Simulation summary

4H-SiC in P63mc | HSEsol | calculated band gap: 3.09 eV [measured: band gap 3.26 eV (4H, below 5 K)]
La4AgO7 in P-1 | hybrid DFT (HSE06) | calculated band gap: 1.56 eV
monoclinic PrMnO₄ in P2₁/c | hybrid DFT (HSE06) (remark: 4f levels left out) | calculated band gap: 2.99 eV
rhombohedral ordered ZnTe₀.₅Se₀.₅ in R3m | HSE06+D3 | calculated band gap: 1.58 eV [measured: ZnTe0.5Se0.5 (alloy, F-43m): band gap 2.12 eV]
β-GeS2 in P21/c | an optimally tuned hybrid with spin-orbit coupling | calculated band gap: 4.27 eV [measured: GeS2 (phase not stated): band gap 3.4 eV]
orthorhombic SiTe in Cmc2₁ | r²SCAN+D4 | calculated band gap: 0.66 eV [measured: SiTe (amorphous): optical gap 1.24 eV (mobility edge to mobility edge transition, pump-probe reflectivity)]
CdAlSbS in I212121 | hybrid DFT (HSE06) | calculated band gap: 1.45 eV
tetrarooseveltite (BiAsO₄) | hybrid DFT (HSE06) | calculated band gap: 4.41 eV
monoclinic Sn₈O₈(TeO₄)(SO₄)₇ in C2 | r²SCANh | calculated band gap: 4.02 eV
monoclinic InIBr in C2 | an optimally tuned hybrid with spin-orbit coupling | calculated band gap: 3.56 eV
monoclinic Te₂O₅ in P2₁ | QSGW | calculated band gap: 4.69 eV
CaAl2Si2-type BaMg₂As₂ | hybrid DFT (HSE06) | calculated band gap: 1.67 eV
triclinic Bi₁₆Sn₁₅RuO₅₆ in P1̄ | hybrid DFT (HSE06) | calculated band gap: 2.33 eV
orthorhombic HfO₂ in Pbcn | hybrid DFT (HSE06) | calculated band gap: 6.42 eV [measured: HfO2 (phase not stated): band gap 5.6 eV (approximate, gate dielectric)]
tetragonal Rb₂UO₄ in I4/mmm | hybrid DFT (HSE06) | calculated band gap: 3.80 eV
triclinic TiZn₁₆Ge₁₅As₈P₂₄ in P1 | r²SCANh | calculated band gap: 1.39 eV
monoclinic MnSeO₃ in P2₁/c | r²SCAN+U | calculated band gap: 3.33 eV
triclinic Ti₂ON₂ in P1 | DD-RSH-CAM | calculated band gap: 2.24 eV
PbAs2O6 in P-31m | hybrid DFT (HSE06) | calculated band gap: 3.84 eV
tetragonal Ga₂VO₄ in P4₁22 | hybrid DFT (HSE06) | calculated band gap: 1.20 eV
triclinic Ag₄Hg₃Sn₂Se₉ in P1 | DD-r²SCANH with spin-orbit coupling | calculated band gap: 1.01 eV
Zr5MoZn4 in P4/mmm | DFT (r2SCAN) | calculated band gap: 0.00 eV
monoclinic Pb₂O₃ in P2₁/c | HSE06 with spin-orbit coupling | calculated band gap: 1.97 eV
monoclinic LiLaSe₂ in P2₁/c | hybrid DFT (HSE06) | calculated band gap: 2.20 eV
ZnSnSbP in Cc | hybrid DFT (HSE06) | calculated band gap: 0.92 eV
triclinic CuHf₁₅O₃₂ in P1 | hybrid DFT (HSE06) | calculated band gap: 1.87 eV
orthorhombic Cr₃BO₆ in Pnma | hybrid DFT (HSE06) | calculated band gap: 4.20 eV
monoclinic SnO(SO₄) in C2/c | hybrid DFT (HSE06) | calculated band gap: 4.94 eV
monoclinic BaPt(AsO₄)₂ in C2/m | evGW0 | calculated band gap: 4.25 eV
orthorhombic Bi₂InNbO₇ in Imma | hybrid DFT (HSE06) | calculated band gap: 3.10 eV [measured: Bi2InNbO7 (Fd-3m): optical gap 2.7 eV (powder, diffuse reflectance)]
NaTaN2 in R-3m | hybrid DFT (HSE06) | calculated band gap: 2.25 eV
monoclinic Ga₂Al₂GeO₈ in C2/m | hybrid DFT (HSE06) | calculated band gap: 4.97 eV